Formula  Case  Theory  Remark  Isotropic HFCC of ²⁹Si [MHz]  ²⁹Si anisotropic hyperfine parameter b (with A∥ = a + 2b) [MHz]
4H-SiC  Cl(C)-Ti(Si) pair, 4H polytype, charge +1, spin 1, on the quasi-cubic site of C and the quasi-cubic site of Si, about Cs symmetry, nucleus: Si with 4 C at 1.88 to 1.90 Å, 5.68 Å from the atom with the most spin  HSE  the ground state is unsure; the isotropic part lacks core polarization  -41.8  -1.07